Simulation summary

- the gas-phase reaction GeMe3(iBu) → GeMe3 + iBu: a collision-limit estimate on PBE0-D3(BJ) (remark: not checked against measurements) log10 of the upper-bound first-order rate constant (s⁻¹) in the high-pressure limit at 200 °C -14.4, log10 of the upper-bound first-order rate constant (s⁻¹) in the high-pressure limit at 300 °C -8.4, log10 of the upper-bound first-order rate constant (s⁻¹) in the high-pressure limit at 400 °C -4.2
- lutetium adatom on the aluminum-terminated (111) face of C15-type Al2Lu, unreconstructed, termination with the lowest surface energy: r²SCAN (remark: not checked against measurements; uses lower magnetic states in which it wasn't relaxed) effective formation energy (stoichiometric bulk reference, 300 °C) 0.51 eV
- amorphous HfSiO4, one H2O molecule: transition-state theory on r2SCAN on r2SCAN+rVV10 geometries (remark: not checked against measurements; a learned potential made the glass; may hold only below about 10^-9 Pa; for the intact gas, which may also react with the glass; uncertain by an order of magnitude or more; a real film may be far more permeable; in some cells a lower path may be missing, or the barrier is only a lower bound for its path, or the gas only turns or shifts at the saddle, or one of the path's saddles is unconfirmed, so the barrier may be too low) log10 P (P in mol m⁻¹ s⁻¹ Pa⁻¹, dilute gas, 25 °C, median of 5 cells) -26.4
- a 4-layer stack of MoS2 in AbA BcB AbA BcB stacking, sites lettered from the bottom, anions in capitals: HSE06 on r2SCAN+rVV10 geometries (remark: not checked against measurements) Ev(Γ) vs. top-surface vacuum level -5.796 eV, layer-resolved VBM weight (layer 1, numbered bottom to top) 10 %, layer-resolved VBM weight (layer 2, numbered bottom to top) 43 %, layer-resolved VBM weight (layer 3, numbered bottom to top) 37 %, layer-resolved VBM weight (layer 4, numbered bottom to top) 10 %, conduction band minimum at K relative to the top vacuum level -4.264 eV
- amorphous-phase Ga2O3, O atom (bonded to 3 Ga; 2.68 Å from the defect) at interstitial H (charge -1; as a hydroxyl; nearest metals Ga at 2.4 Å, Ga at 2.5 Å, Ga at 2.5 Å, Ga at 2.6 Å and Ga at 2.7 Å): HSE06 on r2SCAN geometries (remark: such values missed their lab check; a learned potential made the glass; metals trap two of the electrons, and in HSE06 such forms are almost never as stable as charge +1; includes a lasting rearrangement of the glass) ¹⁷O quadrupolar coupling constant C_Q 5.60 MHz
- AlN(10-10), with one OH on each top Al and one H on each top N, after adsorbing 1.1 HCl per nm², reaction HCl(g) → HCl(surface, split or whole), lateral cell area of 0.93 nm²: HSE06//r2SCAN+rVV10 (remark: not checked against measurements; the starting surface has a lower form) mean energy of reaction for building up this coverage from zero -0.57 eV
- IGZO in P2/m, #10, substitutional Al on the Zn site, Ga and Zn ordered in rows, charge +1, atom: Al with 5 O at 1.79 to 2.24 Å, part of the defect: PBEsol ΔSCF on r2SCAN geometries (remark: such values missed their lab check, which had only other elements) Al 2p BE shift referenced to the aluminum-on-gallium defect with charge 0 0.56 eV
- (111)-oriented CoSi2 with a bare surface ending in the atomic planes Si, Co, Si, surface Si atom (bonded to 3 Co and 3 Si, and to Cl of the adsorbate; level with the adsorbate-free surface's top heavy atom) beside reacted SiHCl3 (split into Cl2Si (on Co and Si), H (on Si) and Cl (on Co and Si)), adsorbed at a surface density of 0.91 × 10¹⁴ per cm²: RPBE ΔSCF on r2SCAN+rVV10 geometries (remark: its lab check passed, but had no case like this; other products may be lower) Si 2p3/2 XPS peak position on a Fermi-referenced binding-energy scale calibrated with one measured line 99.72 eV, Si 2p3/2 chemical shift referenced to the substrate's own Si 2p3/2 line 0.23 eV
- (100) silicon with a 2×1 dimer reconstruction and every dimer atom singly F-terminated, etch step (*Si)2(*SiF)SiF + HF(g) → (*Si)(*SiF)SiF2 + *SiH (HF breaking the Si-Si back bond; doped with As; As in place of a subsurface Si, two bonds from the site), periodic slab with a lateral area of 1.18 nm²: HSE06-D3(BJ)//r2SCAN+rVV10 (remark: a state is metallic, and so sensitive to the k-mesh; for very heavy doping, and the dopant's effect is uncertain by about 0.1 eV; its electronic state is in doubt; its k-points omit Γ, so the gap may be too wide) calculated gap between the highest occupied and lowest unoccupied levels of the thin slab with adsorbed products, including surface states 0.00 eV
- the gas-phase dissociative electron attachment e⁻ + IrO2Br2 → IrOBr2⁻ + O: PBE0-D3(BJ)//ωB97X-D3(BJ) (remark: not checked against measurements) thermodynamic threshold (T = 0 K) 0.41 eV
- aqueous-phase scission of the germanium–silicon bond in GeH(OH)2-SiH3 (a molecular model for SiGe) by HF, 3 extra explicit H2O, [etchant] = 1 M, associative pathway: ωB97M-V/SMD//B3LYP-D4 (remark: this method missed its lab check) electronic energy change from the isolated reactants to the product complex -66.7 kJ/mol
- wurtzite GaN doped with 16.7% Gd on the cation sites, (0001) thin film under -1% biaxial strain, one quasirandom Ga40Gd8N48 supercell: r2SCAN+rVV10 (remark: not checked against measurements) square of the thickness-mode electromechanical coupling factor kt 2.8 %
- aqueous Si-Ge scission with the HF/H3O⁺ pair as the etchant (Si(GeH3)(OH)2-GeH3 cluster for SiGe), associative reaction path, 1 M etchant as a preformed complex, 3 added explicit waters: LC-ωPBE-D3(BJ)/SMD//B3LYP-D4 (remark: this method missed its lab check; in ωB97M-V/SMD it lies below a neighboring minimum, so is no barrier from that side) Gibbs free energy of TS3 (2 H transfers) relative to the separated reactants at 25 °C 78.8 kJ/mol
- Ru(0001) slab with an ordered (2×2) overlayer of O adatoms in threefold hcp positions (¼ monolayer), intact adsorbed PhSH, adsorbed at a surface density of 0.99 × 10¹⁴ per cm²: r2SCAN on r2SCAN+rVV10 geometries (remark: at best metastable, as a reacted form is lower) work function Φ of the adsorbate/substrate system 4.40 eV
- amorphous 5:1:3 indium-gallium-zinc oxide, In atom (bonded to 5 O and 1 H; to 5 O without the defect; 2.29 Å from the defect) at interstitial H (charge -1; as H on metal; nearest metals In at 2.0 Å, In at 2.1 Å, In at 2.3 Å, Zn at 2.8 Å and Ga at 3.4 Å): r²SCAN (remark: not checked against measurements; a learned potential made the glass; usually not the lowest form at this charge; without the cell's charged background, about 0.2 eV higher per unit of positive charge; with the core hole its sign may differ) initial-state In 1s core-level binding energy shift relative to the In average in the defect-free film 0.53 eV, In 1s binding energy shift without final-state effects, relative to the same atom in the absence of the defect 0.23 eV
- the aqueous cleavage of the Si-N bond of Si(OH)3-NHBH2 (a cluster model of SiBN) by HF, 3 further explicit waters, etchant at 1 mol/L, associative path: ωB97M-V/C-PCM//B3LYP-D4 (remark: this method missed its lab check) Gibbs energy change ΔG for forming the prereaction complex from the separated reactants at 25 °C 19.0 kJ/mol, Gibbs free energy of the first transition state (Si-F bond formation and H transfer) relative to the separated reactants at 25 °C 69.9 kJ/mol, free energy ΔG of the reaction intermediate referenced to infinitely separated reactants (adduct, 25 °C) 42.2 kJ/mol, ΔG(separated reactants → TS2) for Si–N bond cleavage with transfer of hydrogen at 25 °C 80.3 kJ/mol, Gibbs free energy of the product complex relative to the separated reactants at 25 °C -43.1 kJ/mol
- molybdenum in Im-3m, #229, step running along the [1-10] direction on the (110) facet, one atomic layer in height, derived from (5 5 -2) without reconstruction, steps separated by terraces of width 7.8 Å: GGA-PBEsol drop in ledge energy per repeat length on geometry optimization 351 meV, number of extra broken bonds per step period relative to the terraces (3.25 Å cutoff) 4, periodicity L along the step direction 4.42 angstrom, step height h 2.21 angstrom
- capture of a free electron by vapor-phase SiH(NH2)2 with dissociation to SiH(NH2)⁻ + NH2: ωB97M-V//ωB97X-D3(BJ) (remark: not checked against measurements) thermodynamic threshold (T = 0 K) 2.82 eV
- gaseous SnBr3I, name: tribromoiodotin: ωB97M-V//ωB97X-D3(BJ) (remark: not checked against measurements) vertical IP 10.11 eV, adiabatic ionization potential 9.76 eV, adiabatic electron affinity 2.65 eV
- bare amorphous HfO2 substrate, reaction HfCl4 → HfCl3* + Cl*, surface cell area 1.19 nm², p = 10 Pa: transition-state theory on ωB97M-V//r2SCAN+rVV10 (remark: r2SCAN+rVV10 missed its lab check on sticking probabilities; an unconfirmed saddle; one patch of a glass that a learned potential made; other bonds change too; the adsorbed molecule has a nearly broken bond; with estimated vibrations) activation energy of the reaction from the adsorbed state, from the local Arrhenius slope at 250 °C 0.08 eV, log10 of the surface reaction rate constant relative to the adsorbed state, k in s⁻¹, T = 250 °C 12.4, log10(r_fwd / s⁻¹) per site at 250 °C, reverse reaction neglected 4.1
- a single Mo adatom on Co(0001) with Mg in a quarter of its top layer: RPBE (remark: the same calculation in r2SCAN+rVV10 missed its lab check on metal adatoms; the added element's arrangement is assumed; one such structure, met by chance) atomic adsorption energy with respect to the isolated atom, once incorporated into or reconstructing the surface -4.975 eV
- wurtzite Zn0.67Mg0.33O with Zr on 2.08% of the cation sites and compensating vacancies on 2.08% of the cation sites, stress-free, one quasi-random Zn30Mg16ZrO48 cell: HSE (remark: not checked against measurements) stiffened longitudinal acoustic velocity along c 6.33 km s⁻¹
- amorphous 2:1:1 indium-gallium-zinc oxide, Ga atom (bonded to 4 O; 3.90 Å from the defect) at an O vacancy (charge +2; the missing O was bonded to 3 In and 1 Zn; nearest metals In at 2.1 Å, In at 2.4 Å, Zn at 2.5 Å, In at 2.8 Å and Zn at 3.1 Å): LAK on r2SCAN geometries (remark: such values missed their lab check; a learned potential made the glass; includes a lasting rearrangement of the glass) ⁷¹Ga C_Q 14.9 MHz
- beta-silicon nitride in P63/m, #176, substitutional Mg on the Si site, most stable configuration of each charge state: r²SCAN (remark: not checked against measurements) (-/0) thermodynamic transition level above the valence band edge 0.28 eV, d(ET − EV)/dp, 0/-1 level 1 meV/GPa, d(EC − ET)/dp, 0/-1 level 14 meV/GPa
- amorphous Al2O3 with 7.2 F per nm², band of the Al-F stretch of F bonded to Al (the higher in wavenumber of 2 such; one mode per cell), 1.1 nm² cell: r2SCAN+rVV10 (remark: such values missed their lab check in r2SCAN+rVV10; one small patch, and a learned potential made the glass) wave number (harmonic) 905 cm⁻¹
- bare NiAl(110), C atom (bonded to 3 H and N; one of 8 alike) of intact adsorbed Hf(NMe2)4, coverage 1.08 per nm²: r2SCAN on r2SCAN+rVV10 geometries ground-state QTAIM charge of C 0.28 e, Bader atomic charge q(C) in the core-hole final state, hole charge counted -0.80 e, ΔN_Bader of the adsorbate (core-hole state minus ground state, overestimates charge transfer) 0.46, spread of the C 1s initial-state shifts across like atoms (highest minus lowest) 0.42 eV
- Cu in Fm-3m, Nb migration by the vacancy mechanism, path: the lowest for long-range travel, on Cu's site, paired with a vacancy of Cu: GGA-PBEsol (remark: a rival form or path lies close; this method missed its lab check) lowest eigenvalue of the saddle-point elastic dipole tensor relative to the orientation-averaged ground state (positive for lattice expansion) -1.6 eV, middle principal value of the elastic dipole difference between the transition state and the orientational average of the ground state, positive for expansion 1.4 eV, ΔP_max, largest principal elastic dipole of the transition state after subtracting the orientation-averaged ground-state dipole (positive for dilatation of the crystal) 6.8 eV
- vanadium nitride (V8N) in P42/mnm, #136, r²SCAN geometry: LAK + Boltzmann transport with a constant mean free path (remark: not checked against measurements) [ρ(B) − ρ(0)]/ρ(0) (orbital, B ⊥ J, mean of three axes, Bλ = 100 T nm) 3.9 %, [ρ(B) − ρ(0)]/ρ(0) (orbital, B ⊥ J, mean of three axes, Bλ = 1000 T nm) 72 %, longitudinal orbital magnetoresistance Δρ/ρ at Bℓ = 100 T nm, averaged over three axes 1.6 %, longitudinal orbital magnetoresistance Δρ/ρ at Bℓ = 1000 T nm, averaged over three axes 25 %
- gaseous Zn(OH)(iPr-amd), name: (N,N'-diisopropylacetamidinato)(hydroxo)zinc: ωB97M-V without VV10//ωB97X-D3(BJ) (remark: not checked against measurements) isotropic static electronic polarizability 21.5 Å3
- amorphous In-Ga-Zn oxide (In:Ga:Zn = 1:4:1), In atom (neighbours O at 2.14, 2.15, 2.16, 2.22 and 2.23 Å; nearest metal Ga at 3.00 Å; 4.3 Å from the defect) at an O vacancy (charge +1; the missing O was bonded to 1 In and 2 Ga; nearest metals In at 1.2 Å, Ga at 2.6 Å, Ga at 3.1 Å, Ga at 3.3 Å and Zn at 3.4 Å): LAK on r2SCAN geometries (remark: not checked against measurements; a learned potential made the glass; the isotropic part lacks core polarization; this form is never the stable one in HSE06) Fermi contact term for ¹¹⁵In 55.3 MHz, principal ¹¹⁵In hyperfine coupling constant of least magnitude 54.7 MHz, intermediate-magnitude principal value of the ¹¹⁵In hyperfine tensor 55.4 MHz, principal hyperfine parameter Aii of ¹¹⁵In (largest in magnitude) 55.8 MHz
- interstitial H near Si3N4 on polar Al0.25Ga0.75N faces, in Al0.25Ga0.75N, 5.8 Å from interface 2 on its N face (000-1) facing Si3N4, relaxed with 1 N bond(s) at charge +1 and 3 Al bond(s) at charge -1: r²SCAN (remark: one site in one model; the H stays a proton, with its electrons on the stack's own atoms; its depth differs with its charge; the same calculation in HSE06 missed its lab check) effective correlation energy U (negative for negative-U behavior), charge state 0 -2.62 eV
- the gas-phase dissociation TaH3 → TaH2 + H: CCSD(T)//ωB97X-D3(BJ) (remark: not checked against measurements; a ground state's spin is unsure) bond dissociation energy at 0 K 3.20 eV